Simulation summary

HISS gives the point defect N_{O} in monoclinic ZrO2 (on the O site with 3 Zr neighbours at a mean 2.09 Å, net spin 1 μB at charge 0 and 0 μB at charge -1, in a metastable form at charge -1) (remark: one charge is never the lowest (negative U); such values missed their lab check) an emission bandwidth at 0 K for electron capture by a center of charge 0 of 0.58 eV.
HISS predicts that a C_{O}-H_{i} pair in β-Ga2O3 (on the O site with 3 Ga neighbours at a mean 1.91 Å, net spin 1 μB at charge +2 and 0 μB at charge +1, in a metastable form at charge +1) (remark: it has rearranged away from the named sites; one charge is never the lowest (negative U); the host also self-traps holes; such values missed their lab check) has a spectral width of the emission at T = 0 K (h⁺ capture, initial q = +1) of 0.51 eV.
HISS predicts that a vacancy of Sc in cubic Sc2O3 in Ia-3 (on the Sc site with 6 O neighbours at a mean 2.12 Å, net spin 1 μB at charge -2 and 0 μB at charge -3) (remark: one charge is never the lowest (negative U); such values missed their lab check) has an emission bandwidth at 0 K for electron capture by a center of charge -2 of 0.68 eV.
HISS gives the point defect O_{i} in A-La2O3 (net spin 1 μB at charge +1 and 0 μB at charge 0) (remark: one charge is never the lowest (negative U); such values missed their lab check) an emission bandwidth at 0 K for electron capture by a center of charge +1 of 0.52 eV.
HISS gives a C_{Si}-Cl_{C} pair in 4H-SiC (on the hexagonal site of C and the quasi-cubic site of Si, net spin 1 μB at charge 0 and 0 μB at charge -1) (remark: the same atoms are lower as another defect; depends on the cell's size; such values missed their lab check) a spectral width of the emission at T = 0 K (h⁺ capture, initial q = -1) of 0.52 eV.
DD-r²SCAN gives Mg on C's site next to a vacancy of C in C in Fd-3m (net spin 0 μB at charge 0 and 1 μB at charge -1, in a metastable form at charge -1) (remark: may be a broken-symmetry spin state; such values missed their lab check) an emission bandwidth at 0 K for electron capture by a center of charge 0 of 0.26 eV and a spectral width of the emission at T = 0 K (h⁺ capture, initial q = -1) of 0.27 eV.
HISS predicts that the point defect Ge_{Zn} in cubic ZnSe (net spin 0 μB at charge +2 and 1 μB at charge +1) (remark: such values missed their lab check) has an emission bandwidth at 0 K for electron capture by a center of charge +2 of 0.29 eV and a spectral width of the emission at T = 0 K (h⁺ capture, initial q = +1) of 0.26 eV.
HISS predicts that a Ge_{Si}-V_{O} pair in alpha-quartz SiO2 (net spin 1 μB at charge +1 and 0 μB at charge 0, in a metastable form at charge 0) (remark: one charge is never the lowest (negative U); such values missed their lab check) has an emission bandwidth at 0 K for electron capture by a center of charge +1 of 0.68 eV and a spectral width of the emission at T = 0 K (h⁺ capture, initial q = 0) of 0.64 eV.
HISS predicts that an Al_{Si}-Ni_{i} pair in diamond cubic Si in Fd-3m (net spin 1 μB at charge 0 and 0 μB at charge -1) (remark: such values missed their lab check) has an emission bandwidth at 0 K for electron capture by a center of charge 0 of 0.10 eV and a spectral width of the emission at T = 0 K (h⁺ capture, initial q = -1) of 0.11 eV.
HSE06 hybrid DFT gives a C_{O}-V_{O} pair in monoclinic HfO2 in P21/c (on the O site with 3 Hf neighbours at a mean 2.08 Å and the O site with 3 Hf neighbours at a mean 2.08 Å, net spin 1 μB at charge +3 and 0 μB at charge +2, in a metastable form at charge +2) (remark: it has rearranged away from the named sites; one charge is never the lowest (negative U); such values missed their lab check) an emission bandwidth at 0 K for electron capture by a center of charge +3 of 0.46 eV.
HSE06 hybrid DFT gives the point defect Hg_{In} in cubic In2O3 (on the In site with 6 O neighbours at a mean 2.19 Å, net spin 0 μB at charge +1 and 1 μB at charge 0) (remark: such values missed their lab check) an emission bandwidth at 0 K for electron capture by a center of charge +1 of 0.54 eV.
r2SCAN meta-GGA gives the point defect C_{Al} in w-AlN (net spin 1 μB at charge -2 and 0 μB at charge -3, in a metastable form at charge -2) (remark: one charge is never the lowest (negative U); such values missed their lab check) a spectral width of the emission at T = 0 K (h⁺ capture, initial q = -3) of 0.58 eV.
r2SCAN meta-GGA gives the point defect Ge_{Hf} in hafnon (HfSiO4) (net spin 0 μB at charge 0 and 1 μB at charge -1) (remark: one charge is never the lowest (negative U); such values missed their lab check) an emission bandwidth at 0 K for electron capture by a center of charge 0 of 0.67 eV and a spectral width of the emission at T = 0 K (h⁺ capture, initial q = -1) of 0.56 eV.
HISS gives Sr on Hf's site in HfZrO4 in Pc (net spin 2 μB at charge +2 and 1 μB at charge +1) (remark: the same atoms are lower as another defect; such values missed their lab check) an emission bandwidth at 0 K for electron capture by a center of charge +2 of 0.58 eV.
HISS predicts that the point defect Sb_{Ga} in GaSb-I (net spin 1 μB at charge +1 and 0 μB at charge 0) (remark: such values missed their lab check) has an emission bandwidth at 0 K for electron capture by a center of charge +1 of 0.07 eV and a spectral width of the emission at T = 0 K (h⁺ capture, initial q = 0) of 0.07 eV.
HISS predicts that Ga on Sn's site in rutile SnO2 in P42/mnm (net spin 2 μB at charge +1 and 1 μB at charge 0, in a metastable form at charge 0) (remark: such values missed their lab check) has an emission bandwidth at 0 K for electron capture by a center of charge +1 of 0.55 eV.
r2SCAN meta-GGA gives the point defect Ta_{i} in beta-Si3N4 in P63/m (net spin 3 μB at charge +2 and 2 μB at charge +1) (remark: such values missed their lab check) an emission bandwidth at 0 K for electron capture by a center of charge +2 of 0.51 eV and a spectral width of the emission at T = 0 K (h⁺ capture, initial q = +1) of 0.55 eV.
r2SCAN meta-GGA gives the point defect Pb_{Zn} in zinc-blende ZnS in F-43m (net spin 1 μB at charge +1 and 0 μB at charge 0) (remark: such values missed their lab check) an emission bandwidth at 0 K for electron capture by a center of charge +1 of 0.28 eV and a spectral width of the emission at T = 0 K (h⁺ capture, initial q = 0) of 0.24 eV.
HISS gives the point defect Os_{Ge} in argutite (GeO2) (net spin 3 μB at charge +1 and 2 μB at charge 0) (remark: the spin is unsure; such values missed their lab check) an emission bandwidth at 0 K for electron capture by a center of charge +1 of 0.57 eV and a spectral width of the emission at T = 0 K (h⁺ capture, initial q = 0) of 0.56 eV.
r2SCAN meta-GGA gives the point defect N_{O} in cubic Y2O3 (net spin 1 μB at charge 0 and 0 μB at charge -1) (remark: such values missed their lab check) an emission bandwidth at 0 K for electron capture by a center of charge 0 of 0.52 eV.
DD-r²SCAN gives the point defect Au_{Ga} in ZB GaAs (net spin 2 μB at charge 0 and 1 μB at charge -1) (remark: the spin is unsure; such values missed their lab check) an emission bandwidth at 0 K for electron capture by a center of charge 0 of 0.09 eV and a spectral width of the emission at T = 0 K (h⁺ capture, initial q = -1) of 0.09 eV.
HISS gives C on Ge's site next to N on Ge's site in diamond-cubic Ge in Fd-3m (net spin 0 μB at charge -1 and 1 μB at charge -2, in a metastable form at charge -1) (remark: it has rearranged away from the named sites; one charge is never the lowest (negative U); such values missed their lab check) an emission bandwidth at 0 K for electron capture by a center of charge -1 of 0.09 eV and a spectral width of the emission at T = 0 K (h⁺ capture, initial q = -2) of 0.07 eV.
HSE06 hybrid DFT predicts that the point defect Re_{Mo} in molybdenite (MoS2) in P63/mmc (net spin 0 μB at charge +1 and 1 μB at charge 0) (remark: such values missed their lab check) has a spectral width of the emission at T = 0 K (h⁺ capture, initial q = 0) of 0.18 eV.
HSE06 hybrid DFT predicts that Os on Ti's site in rutile TiO2 in P42/mnm (net spin 2 μB at charge 0 and 1 μB at charge -1) (remark: depends on the cell's size; the host also self-traps holes; such values missed their lab check) has a spectral width of the emission at T = 0 K (h⁺ capture, initial q = -1) of 0.44 eV.
HSE06 hybrid DFT predicts that Be on Ga's site next to a vacancy of Ga in wurtzite GaN in P63mc (net spin 1 μB at charge +1 and 0 μB at charge 0, in a metastable form at charge 0) (remark: the same atoms are lower as another defect; such values missed their lab check) has an emission bandwidth at 0 K for electron capture by a center of charge +1 of 0.44 eV and a spectral width of the emission at T = 0 K (h⁺ capture, initial q = 0) of 0.43 eV.
r2SCAN meta-GGA gives the point defect V_{B} in h-BN in P63/mmc (net spin 1 μB at charge -2 and 0 μB at charge -3, in a metastable form at charge -3) (remark: an unsure charge correction; such values missed their lab check) a spectral width of the emission at T = 0 K (h⁺ capture, initial q = -3) of 0.45 eV.
HISS predicts that the point defect C_{O} in corundum (Al2O3) (net spin 1 μB at charge -1 and 0 μB at charge -2, in a metastable form at charge -1) (remark: such values missed their lab check) has an emission bandwidth at 0 K for electron capture by a center of charge -1 of 0.78 eV and a spectral width of the emission at T = 0 K (h⁺ capture, initial q = -2) of 0.77 eV.
HISS gives the point defect V_{P} in zinc-blende GaP (net spin 0 μB at charge -1 and 1 μB at charge -2) (remark: one charge is never the lowest (negative U); such values missed their lab check) a spectral width of the emission at T = 0 K (h⁺ capture, initial q = -2) of 0.18 eV.
r2SCAN meta-GGA gives the point defect Hg_{Mg} in MgO in Fm-3m (net spin 0 μB at charge 0 and 1 μB at charge -1) (remark: such values missed their lab check) a spectral width of the emission at T = 0 K (h⁺ capture, initial q = -1) of 0.72 eV.
HISS predicts that interstitial H in ZrSiO4 in I41/amd (net spin 0 μB at charge +1 and 1 μB at charge 0) (remark: one charge is never the lowest (negative U); such values missed their lab check) has a spectral width of the emission at T = 0 K (h⁺ capture, initial q = 0) of 0.60 eV.